First-principles data

the reaction CH2CHCH* → CHCHCH* + H* on Al/Ni-terminated NiAl(110) | harmonic transition-state theory on RPBE//rev-vdW-DF2 | log10 of the forward rate constant in s⁻¹ (200 °C): 6.7 | log10 of the forward rate constant in s⁻¹ (300 °C): 7.9 | log10 of the forward rate constant in s⁻¹ (400 °C): 8.7 | log10 of the backward rate constant in s⁻¹ (300 °C, per site at unit coverages): 8.3
SiICH2CHCH2* → CH2CHCH2* + SiI* step on the Si-terminated PtSi(011) surface, indexed with b < a < c | harmonic transition-state theory on r²SCAN+rVV10//rev-vdW-DF2 (remark: the same calculation in rev-vdW-DF2 missed its lab check on barriers) | log10 of the forward rate constant in s⁻¹ (200 °C): 5.6 | log10 of the forward rate constant in s⁻¹ (300 °C): 7.1 | log10 of the forward rate constant in s⁻¹ (400 °C): 8.1 | log10 of the backward rate constant in s⁻¹ (300 °C, per site at unit coverages): 8.7
the reaction Mo(PhEt)* → Mo* + PhEt* on Mo(321), PhEt: ethylbenzene | harmonic transition-state theory on rev-vdW-DF2 (remark: this method missed its lab check on barriers; the barrier may be too low, as DFT didn't follow the whole path) | log10 of the forward rate constant in s⁻¹ (200 °C): 3.9 | log10 of the forward rate constant in s⁻¹ (300 °C): 5.6 | log10 of the forward rate constant in s⁻¹ (400 °C): 6.7 | log10 of the backward rate constant in s⁻¹ (300 °C, per site at unit coverages): 6.6
the reaction Rh(cod)(Cp)* → Rh(cod)* + (Cp)* on Rh(111), cod: 1,5-cyclooctadiene | harmonic transition-state theory on rev-vdW-DF2 (remark: this method missed its lab check on barriers; the path may rise further; only an estimate, as no saddle converged) | log10 of the forward rate constant in s⁻¹ (200 °C): 7.8 | log10 of the forward rate constant in s⁻¹ (300 °C): 8.6 | log10 of the forward rate constant in s⁻¹ (400 °C): 9.2 | log10 of the backward rate constant in s⁻¹ (300 °C, per site at unit coverages): -9.4 | log10 of the reaction probability per collision from the gas (300 °C): 0.0
Al–I bond scission on Al-terminated θ-CuAl2(001) (Al(CH3CH(CH2)CH3)2I* → Al(CH3CH(CH2)CH3)2* + I*) | harmonic transition-state theory on RPBE//rev-vdW-DF2 | log10 of the forward rate constant in s⁻¹ (200 °C): 12.1 | log10 of the forward rate constant in s⁻¹ (300 °C): 12.2 | log10 of the forward rate constant in s⁻¹ (400 °C): 12.3 | log10 of the backward rate constant in s⁻¹ (300 °C, per site at unit coverages): 11.6 | log10 of the reaction probability per collision from the gas (300 °C): -4.5
AlH2I(a) → AlHI(a) + H(a) on the Al-terminated (110) face of Al3Ta | harmonic transition-state theory on RPBE//rev-vdW-DF2 | log10 of the forward rate constant in s⁻¹ (200 °C): 6.5 | log10 of the forward rate constant in s⁻¹ (300 °C): 7.8 | log10 of the forward rate constant in s⁻¹ (400 °C): 8.8 | log10 of the reaction probability per collision from the gas (300 °C): 0.0
reaction Co(iPr-amd)* → Co(CH3CH(CH3)NC(CH2)NCH(CH3)CH3)* + H* on Si-terminated CoSi2(111), iPr-amd: N,N'-diisopropylacetamidinate | harmonic transition-state theory on RPBE//rev-vdW-DF2 | log10 of the forward rate constant in s⁻¹ (200 °C): -6.0 | log10 of the forward rate constant in s⁻¹ (300 °C): -2.7 | log10 of the forward rate constant in s⁻¹ (400 °C): -0.4 | log10 of the backward rate constant in s⁻¹ (300 °C, per site at unit coverages): 8.0
elementary step *HCl → *Cl + *H on the Si-terminated (10-12) surface of TaSi2 | harmonic transition-state theory on optB88-vdW//rev-vdW-DF2 (remark: the same calculation in rev-vdW-DF2 missed its lab check on barriers) | log10 of the forward rate constant in s⁻¹ (200 °C): 10.8 | log10 of the forward rate constant in s⁻¹ (300 °C): 10.9 | log10 of the forward rate constant in s⁻¹ (400 °C): 11.0 | log10 of the backward rate constant in s⁻¹ (300 °C, per site at unit coverages): 0.3 | log10 of the reaction probability per collision from the gas (300 °C): -0.9
splitting of surface-bound Si2H6 into surface-bound SiH3SiH2 and one hydrogen adatom on the Si termination of C54-TiSi2(111) precovered with N(CH3)2 at an areal density of 3.7 nm⁻², lateral cell area: 1.36 nm² | harmonic transition-state theory on optB88-vdW//rev-vdW-DF2 (remark: the same calculation in rev-vdW-DF2 missed its lab check on clean surfaces' barriers; an adsorbed state may be short-lived; it may split as it lands; the layer rearranges into a higher form than its reference, and a lower one may exist; the barrier may be far too high, as the top wasn't joined to the reactant; no saddle, as the path falls straight to the products) | log10 of the forward rate constant in s⁻¹ (200 °C): -0.4 | log10 of the forward rate constant in s⁻¹ (300 °C): 1.4 | log10 of the forward rate constant in s⁻¹ (400 °C): 2.6
the reaction SiH3SiH2SiH2* → SiH3SiH2* + SiH2* on Co/Si-terminated CoSi(100) | harmonic transition-state theory on RPBE//rev-vdW-DF2 (remark: an adsorbate has partly split; only an estimate, as no saddle converged) | log10 of the forward rate constant in s⁻¹ (200 °C): 6.9 | log10 of the forward rate constant in s⁻¹ (300 °C): 8.0 | log10 of the forward rate constant in s⁻¹ (400 °C): 8.8
surface reaction SiH2Cl2_ads → SiHCl2_ads + H_ads on single-crystal Cu(111) | harmonic transition-state theory on RPBE//rev-vdW-DF2 (remark: the reactant is unbound in this method, so this means little) | log10 of the forward rate constant in s⁻¹ (200 °C): 12.9 | log10 of the forward rate constant in s⁻¹ (300 °C): 13.0 | log10 of the forward rate constant in s⁻¹ (400 °C): 13.0
reaction N2H4* + CH3O* → CH3OH* + NH2NH* on N-terminated ε-TaN(10-11) | harmonic transition-state theory on optB88-vdW//rev-vdW-DF2 (remark: the same calculation in rev-vdW-DF2 missed its lab check on barriers) | log10 of the forward rate constant in s⁻¹ (200 °C, per site at unit coverages): 2.3 | log10 of the forward rate constant in s⁻¹ (300 °C, per site at unit coverages): 4.2 | log10 of the forward rate constant in s⁻¹ (400 °C, per site at unit coverages): 5.5 | log10 of the backward rate constant in s⁻¹ (300 °C, per site at unit coverages): 6.6
Ti–ligand bond breaking in Ti(HN(CH3)2)(NH2)* to produce Ti(NH2)* + HN(CH3)2* on the N/Ti-terminated TiN(100) slab | harmonic transition-state theory on optB88-vdW//rev-vdW-DF2 (remark: the same calculation in rev-vdW-DF2 missed its lab check on barriers) | log10 of the forward rate constant in s⁻¹ (200 °C): 2.7 | log10 of the forward rate constant in s⁻¹ (300 °C): 4.4 | log10 of the forward rate constant in s⁻¹ (400 °C): 5.6 | log10 of the backward rate constant in s⁻¹ (300 °C, per site at unit coverages): 8.2
the reaction cyclo[CCH2CHCHCHCH2CH2CH]* → cyclo[CCHCH2CH2CHCHCHCH]* + H* on Si-terminated IrSi(011) (axes b < a < c) | harmonic transition-state theory on optB88-vdW//rev-vdW-DF2 (remark: the same calculation in rev-vdW-DF2 missed its lab check on barriers) | log10 of the forward rate constant in s⁻¹ (200 °C): 8.7 | log10 of the forward rate constant in s⁻¹ (300 °C): 9.5 | log10 of the forward rate constant in s⁻¹ (400 °C): 10.1 | log10 of the backward rate constant in s⁻¹ (300 °C, per site at unit coverages): 10.8
the reaction SiHF3* → SiF3* + H* on Si-terminated Mo5Si3(110) | harmonic transition-state theory on optB88-vdW//rev-vdW-DF2 (remark: the same calculation in rev-vdW-DF2 missed its lab check on barriers; the saddle is mainly another motion than the bond's breaking) | log10 of the forward rate constant in s⁻¹ (200 °C): 9.9 | log10 of the forward rate constant in s⁻¹ (300 °C): 10.2 | log10 of the forward rate constant in s⁻¹ (400 °C): 10.4 | log10 of the backward rate constant in s⁻¹ (300 °C, per site at unit coverages): 2.4 | log10 of the reaction probability per collision from the gas (300 °C): -2.5
reaction AlH(hfac)* → Al(hfac)* + H* on Ru(0001), hfac: hexafluoroacetylacetonate | harmonic transition-state theory on r²SCAN+rVV10//rev-vdW-DF2 (remark: the same calculation in rev-vdW-DF2 missed its lab check on barriers) | log10 of the forward rate constant in s⁻¹ (200 °C): 12.5 | log10 of the forward rate constant in s⁻¹ (300 °C): 12.6 | log10 of the forward rate constant in s⁻¹ (400 °C): 12.7 | log10 of the backward rate constant in s⁻¹ (300 °C, per site at unit coverages): 10.9